OH- and NH-terminated β-Si3N4(0001) (6.0 OH/nm², 6.0 NH/nm²), reaction O-H* + hexyne → O-(hexyne·H)* (hexyne = 3-hexyne), 1.50 nm² slab cell, gas phase at 10 Pa / transition-state theory on r2SCAN+rVV10 (remark: this method missed its lab check on sticking probabilities; the slab has a lower form) / lg(r_net / s⁻¹) per site, competing pathways excluded, T = 150 °C -13.9 / lg(r_net / s⁻¹) per site, competing pathways excluded, T = 250 °C -11.3 / lg(r_net / s⁻¹) per site, competing pathways excluded, T = 350 °C -9.5 / lg(r_net / s⁻¹) per site, competing pathways excluded, T = 450 °C -8.2
gaseous Hf(CH2SiMe3)Cl3, name: trichloro(trimethylsilylmethyl)hafnium / binary-encounter-Bethe (BEB) theory on Hartree-Fock orbitals with an ωB97M-V threshold (remark: not checked against measurements; Hartree-Fock's electronic state may differ from DFT's) / peak value of the total electron ionisation cross-section Q_ion 26.6 Å² / electron energy at which the ionization cross section peaks 72 eV
clean Ru(0001) surface, reaction Hf(NMe2)4 → C8H23HfN4* + H* (by C-H scission; Hf(NMe2)4 = tetrakis(dimethylamido)hafnium) at a full inhibitor layer of ethanol (bound by EtOH → C2H5O* + ½ H2; 5.7 per nm²), 1.57 nm² slab cell, gas phase at 10 Pa / transition-state theory on r2SCAN+rVV10 (remark: not checked against measurements; the inhibitors move aside, over an unknown barrier; with estimated vibrations) / Arrhenius activation energy referenced to the adsorbed state at 250 °C 1.37 eV / log10 of the frequency factor for reaction of the adsorbed molecule in s⁻¹ at 250 °C 8.6 / log10 of the forward rate constant from the adsorbed state (s⁻¹) at 250 °C -4.5 / log10 of the reverse rate constant in s⁻¹ at 250 °C 6.5 / log10 γ (γ = reaction probability per collision) at 250 °C -18.2
SiH2Cl2 adsorbed on Si-terminated CoSi2(111) precovered with 5.4 SiCl per nm², 1.12 nm² cell / RPBE//rev-vdW-DF2 (remark: the same calculation in rev-vdW-DF2 missed its lab check on clean surfaces) / energy of adsorption (negative = exothermic) 0.32 eV / adsorption energy difference from the bare surface (positive if weaker) 0.14 eV